First-principles data

wurtzite GaN (space group P63mc), In on Ga's site next to interstitial F, charge 0, spin 1/2, about C1 symmetry, nucleus: Ga with 4 N at 1.93 to 1.99 Å and 1 F at 2.01 Å, 1.99 Å from the atom with the most spin | PBEsol on HSE06 geometries (remark: this charge is never the stable one) | quadrupole coupling eQVzz/h of ⁶⁹Ga -16.1 MHz | net spin on the atom (in its Voronoi cell) -0.006 electrons
aluminium nitride (AlN), point defect P_Al, total spin moment of 1 μB in the +1 charge state and 0 μB in the 0 charge state, with a metastable structure in the 0 charge state | r2SCAN (remark: one charge is never the lowest (negative U); such values missed their lab check) | relaxation energy (charge +1, from the geometry of charge 0) 2.01 eV | relaxation energy (charge 0, from the geometry of charge +1) 2.12 eV
zinc-blende InP (space group F-43m), Pt on In's site, net spin 3 μB at charge 0 and 2 μB at charge -1 | r2SCAN (remark: the spin is unsure; from an extrapolated curve; such barriers missed their lab check, and real ones can be far lower) | classical capture barrier from the configuration-coordinate curves (electron capture at charge 0) 0.10 eV | classical capture barrier from the configuration-coordinate curves (hole capture at charge -1) 0.39 eV
α-cristobalite SiO2(101) with 4.9 single silanols per nm², etch step (*CH2)(*O)2SiF + HF(g) + NH3(g) → (*CH2)(*O)SiF2 + *OH + NH3(g) (HF breaking the Si-O back bond, with NH3 as the proton's relay; CH2 in place of one of the site's O neighbours), 1.63 nm² cell | HSE06-D3(BJ)//r2SCAN+rVV10 with a ωB97M-V cluster correction (remark: r2SCAN+rVV10 missed its lab check on barriers; a higher saddle may lie on the way; a proton is already shared or passed in the adsorbed state) | activation barrier (from the adsorbed state) 1.41 eV
hydroxylated (001) surface of monoclinic HfO2 with 7.6 bridging OH groups per nm², band of the bend of OH bonded to two Hf (mixed with the antisymmetric Hf-O stretch of OH bonded to two Hf; symmetric Hf-O stretch of OH bonded to two Hf; the 4th highest in wavenumber of 5 such; one mode per cell) at the reacting site before the step O-H* + HfCl4 → O-HfCl3* + HCl, 1.1 nm² supercell | rev-vdW-DF2 (remark: not checked against measurements; less sure, as it couples to atoms that were held) | infrared intensity (per cell, field normal to the surface) 0.9 km/mol
C2H4 on the Ge(100)-(2×1):H surface, one H on every dimer atom, coverage 0.78 per nm², reacted: C2H5 (with H from the surface, on Ge) | RPBE-D3//r2SCAN+rVV10 (remark: not checked against measurements; other products may be lower) | reactive adsorption energy from the gas (negative if exothermic) -1.36 eV
bare molybdenum (110) substrate, band of the rock of CH3 bonded to Mo and Si (the 2nd highest in wavenumber of 3 such; 2 modes per cell) at the reacting site after the step SiHMe3 → SiMe3* + H*, 1.1 nm² supercell | rev-vdW-DF2 (remark: such values missed their lab check in r2SCAN+rVV10; the product may have lower forms) | harmonic wavenumber (intensity-weighted mean) 735 cm-1
N on O's site with added H near the interface of amorphous Al2O3 on β-Ga2O3(-201), 5.9 Å from interface 1 on the β-Ga2O3 side | r2SCAN (remark: one site in one model; shallow levels aren't counted; its depth differs with its charge) | stable charge with the Fermi level at the VBM of β-Ga2O3 1 e | stable charge with the Fermi level at the CBM of β-Ga2O3 0.00 e
bare Cu2O (111) substrate, surface Cu atom (bonded to 2 O; 0.7 Å below the adsorbate-free surface's top heavy atom) beside reacted SiHMe3 (split into C3H9Si (on O) and OH (with O from the slab, with no bond to the surface)), adsorption density 0.81 nm⁻² | r2SCAN on r2SCAN+rVV10 geometries (remark: another termination may be more stable; the surface is metastable, as it has a lower form; includes a rearrangement of the slab; other products may be lower) | Bader charge of Cu (ground state) 0.57 e | Bader charge of Cu (with the core hole, counting its charge) 1.13 e
reaction CH3C(O)OOH + SiH3(CH3) → CH3COOH + SiH2(OH)(CH3) in aqueous solution, 1 M undissociated species in pure water, implicit solvent only | ωB97M-V/C-PCM//B3LYP-D4 (remark: checked against only a few measurements) | Gibbs energy of reaction at 25 °C -422.0 kJ/mol
centrosymmetric tetragonal P42/nmc HfO2 with S on 3.12% of the anion positions, Hf32O62S2 supercell, zero stress | HSE06 (remark: not checked against measurements; the tetragonal cell is distorted, and is tetragonal only on average) | shortest edge of the pseudocubic cell 5.117 Å | middle edge of the pseudocubic cell 5.131 Å | longest edge of the pseudocubic cell 5.224 Å
gaseous ZrCl(NH2)3, name: triamidochlorozirconium | G0W0@ωB97X-D3(BJ)//ωB97X-D3(BJ) (remark: not checked against measurements) | binding energy of occupied level 1 (counted from the highest, with levels of like energy grouped) 9.7 eV | binding energy of occupied level 2 (counted from the highest, with levels of like energy grouped) 9.9 eV | binding energy of occupied level 3 (counted from the highest, with levels of like energy grouped) 11.3 eV | binding energy of occupied level 4 (counted from the highest, with levels of like energy grouped) 12.0 eV | binding energy of occupied level 5 (counted from the highest, with levels of like energy grouped) 13.0 eV | binding energy of occupied level 6 (counted from the highest, with levels of like energy grouped) 16.2 eV
InSb (F-43m) with Si on 1.56% of the Sb sites (2.3×10²⁰ cm⁻³), periodic array of neutral dopants, at the undoped r2SCAN+rVV10 lattice, no spin-orbit coupling | r2SCAN (remark: the same calculation in HSE06 missed its lab check) | rise of the absorption edge 0.254 eV | optical effective mass of the holes 0.367 m_e | unscreened plasma energy 0.920 eV
(111) surface of iridium with 25% of its fcc hollows occupied by oxygen in a 2×2 superstructure, F atom (bonded to S; F-S 1.65 Å; one of 2 alike) of intact adsorbed SF4, adsorption density 0.98 nm⁻² | RPBE ΔSCF on r2SCAN+rVV10 geometries (remark: its lab check passed, but had no case like this; at best metastable, as a reacted form is lower) | core-level F 1s binding energy (from the Fermi level, calibrated to one measured line) 684.73 eV
Hf on Pt's site in free-standing monolayer 1T-PtSe2 | HSE06 (remark: a hybrid suits the metal reservoir poorly; a lower bound, as the guest's own compounds aren't counted; not checked against measurements) | formation energy when neutral (Pt-rich, with Hf from hcp Hf) -2.56 eV | formation energy when neutral (Se-rich, with Hf from hcp Hf) -4.11 eV
V_O–H complex near the a-HfO2/a-Al2O3 interface, in the amorphous Al2O3, 1.9 Å away from interface 1 | r2SCAN (remark: one site in one model; the passivant doesn't stay bonded at the defect; the same calculation in HSE06 missed its lab check) | transition level above valence band of amorphous HfO2 (+3/+1) 2.11 eV
Si-doped GaAlAs2 (P-4m2, 3.12% of Al sites substituted, 3.4×10²⁰ cm⁻³), ordered alloy, periodically repeated neutral dopants, lattice constants fixed at the undoped r2SCAN values, no SOC | TASK on r2SCAN geometries (remark: not checked against measurements) | shift of the valence band edge on doping (aligned at the host's cores) -0.015 eV | spectral weight kept by the valence band edge 99 % | share of the valence band edge on Si 0.1 % | shift of the conduction band edge on doping (aligned at the host's cores) -0.042 eV | spectral weight kept by the conduction band edge 97 % | share of the conduction band edge on Si 1.0 %
homogeneous gas-phase protolytic reaction between Ni(CH2CHCH2)2 and HI producing Ni(CH2CHCH2)I and CH3CHCH2 | ωB97M-V//ωB97X-D3(BJ) (remark: this method missed its lab check on activation energies) | activation enthalpy at 298 K (from separated reactants, singlet path) 16.4 kJ/mol
lone yttrium atom on a free-standing one-layer 1T-HfSe2 membrane with two Se vacancies, one in each face and as near each other as possible | r2SCAN+rVV10 (remark: this method missed its lab check; may not be converged; the empty opening is metastable) | energy relative to the free atom (at the transition state for passing through) -3.14 eV | energy relative to bulk Y (at the transition state for passing through) 1.20 eV | energy relative to an adatom on the pristine sheet (at the transition state for passing through) 1.05 eV
bare monoclinic ZrO2(-111), etch step *Zr + *OH + HBr(g) → *Zr-Br + H2O(g) (HBr turning OH into H2O; once the site has reacted with 1 HBr), 1.33 nm² cell | HSE06-D3(BJ)//r2SCAN+rVV10 (remark: not checked against measurements; a higher saddle may lie on the way) | overall barrier (largest rise from any state to a later one, desorption included) 0.43 eV
h-BN (space group P63/mmc), B on N's site next to B on N's site, at the measured lattice, charge -1, spin 1/2, about Cs symmetry, nucleus: B with 3 N at 1.45 to 1.47 Å, 3.1 Å from the atom with the most spin, mean of 2 alike | r2SCAN on HSE06 geometries | quadrupole coupling eQVzz/h of ¹¹B 3.65 MHz | net spin on the atom (in its Voronoi cell) 0.013 electrons
polar o-phase (Pca21) ZrO2 (001) film with 6 layers of metal ions and vacuum on both sides, polar along c, 1×2 in-plane supercell, 2 ion pairs adsorbed (OH⁻ on the positive side, H⁺ on the negative side), 1 substitutional zinc on zirconium sites and 1 oxygen vacancy per 53 Å² supercell, dopants in the cation plane nearest the positive polar surface | r2SCAN+rVV10 (remark: not checked against measurements; the doped film is only metastable; sensitive to the arrangement of H; the k-mesh can miss a band edge) | ionisation energy (polarization's positive face) 7.13 eV | ionisation energy (polarization's negative face) 5.54 eV | electron affinity (polarization's positive face) 3.64 eV | electron affinity (polarization's negative face) 2.04 eV | calculated band gap (counting any surface states) 3.50 eV
Sn(NMe2)4 adsorbed on bare Al(111), coverage 0.91 per nm², reacted: split into SnC6H18N3 (on Al) and C2H6N (on Al), 1 Sn-N bond opened | rev-vdW-DF2 (remark: the same calculation in r2SCAN+rVV10 missed its lab check; other products may be lower) | reactive adsorption energy from the gas (negative if exothermic) -3.64 eV
Cu3Al (space group Pmmn), C at a vacancy of Cu near Cu on Al's site, in the setting with a < b | r2SCAN (remark: another form has nearly the same energy) | relaxation volume (192-site supercell) 1.5 Å³ | distance from the defect atom to the nearest Cu atom 1.88 Å | Bader charge of the C defect atom -1.39 e
wurtzite AlN with 4.17% Li and 4.17% P on the cation sublattice, stress-free, one Al44Li2P2N48 SQS, homogeneous ferroelectric reversal along the path through the layered-hexagonal nonpolar reference | HSE06 on r2SCAN+rVV10 geometries | calculated band gap (at the transition state) 3.65 eV
amorphous In-Ga-Zn-O (In:Ga:Zn = 4:2:3), O atom (bonded to 1 In and 2 Ga; 3.73 Å from the defect) at an O vacancy with one H 2.2 Å away (charge -1; as H on metal; the missing O was bonded to 2 In and 2 Ga; the metals nearest to the vacant site are In at 1.5 Å, Zn at 1.7 Å, In at 2.3 Å, Ga at 2.8 Å and Ga at 3.7 Å) | r2SCAN (remark: such values missed their lab check; a learned potential made the glass; metals trap two of the electrons, and in HSE06 such forms are almost never as stable as charge +1; the sign means little, as η is near 1) | quadrupole coupling C_Q of ¹⁷O 3.19 MHz | field-gradient asymmetry η 0.90
β-Si3N4(10-10) functionalized with NH2 at 4.5/nm² and NH at 4.5/nm², band of the antisymmetric N-H stretch of hydrogen-bonded NH2 bonded to Si (2 modes per cell) at the reacting site before the step N-H* + SiMe3(NMe2) → N-SiMe3* + HNMe2, 1.3 nm² supercell | r2SCAN+rVV10 | mean length of the stretching bonds 1.015 Å | Cartesian force constant between the bond's two atoms (along the bond) 40.3 eV/Å²
dissociation of adsorbed (CH3)2NNH2 into adsorbed CH3N(CH2)NH2 and H on CH2CHCH2-precovered Ru(0001) (2.9 CH2CHCH2 per nm²), 1.02 nm² surface supercell | rev-vdW-DF2 | C-H distance in the transition state (breaking bond) 1.43 Å | magnitude of the transition state's imaginary frequency (rigid slab) 946 cm-1 | net Bader charge on the adsorbate in the transition state -0.02 e | zero-point correction to the forward barrier -0.14 eV
Ga vacancy near the SiO2/Al0.25Ga0.75N interface, polar faces, 3.2 Å into the Al0.25Ga0.75N from interface 1, the metal face, (0001), of Al0.25Ga0.75N against SiO2, site bonded to 4 N | HSE06 (remark: one site in one model; a broken-symmetry spin state; this method missed its lab check) | vertical level above valence band of Al0.25Ga0.75N (charge +1 to 0) 1.42 eV | relaxation energy after the vertical transition (charge +1 to 0) 0.49 eV | vertical level above valence band of Al0.25Ga0.75N (charge 0 to +1) 0.26 eV | relaxation energy after the vertical transition (charge 0 to +1) 0.67 eV | mass-weighted displacement ΔQ between the charge states (+1/0) 2.3 amu^½ Å
gaseous H3PO4, name: phosphoric acid | binary-encounter-Bethe (BEB) theory on G0W0 levels//ωB97X-D3(BJ) (remark: not checked against measurements) | electron energy at the peak of the ionization cross section 94 eV
bilayer of boron phosphide on MoSSe (S-Mo-Se from the bottom) sliding from AbA Bc to AbA Ca stacking, stacking sequence read from the bottom up, capital letters denote anions, lattice-matched by strain | r2SCAN+rVV10 (remark: not checked against measurements) | lattice constant 3.216 Å | biaxial strain of the MoSSe (S-Mo-Se from the bottom) layer -0.62 % | magnitude of the electrostatic potential step across a lone MoSSe layer on this lattice 0.747 V | biaxial strain of the boron phosphide layer 0.53 % | interlayer binding energy (in AbA Bc stacking) 20.24 meV/Å²
TiN(001)–monoclinic HfO2(010)–TiN(001) sandwich structure, O atom (bonded to 3 Hf at 2.02 to 2.13 Å; 2.7 Å from the defect's centre; 4.5 Å into the monoclinic HfO2(010) from the electrode's outer plane) at interstitial C (2.1 Å into the monoclinic HfO2(010) from the electrode's outer plane) in a stack | PBEsol ΔSCF on r2SCAN geometries (remark: atoms' shifts narrowly missed their lab check; one small model of the interface; the stack has a lower, rebuilt form; includes a wider rearrangement of the stack; atoms move off their sites) | core-level O 1s binding-energy shift (relative to the same atom without the defect) -1.07 eV | initial-state part of the O 1s shift (relative to the same atom without the defect) -1.39 eV | final-state (screening) part of the O 1s shift (relative to the same atom without the defect) 0.32 eV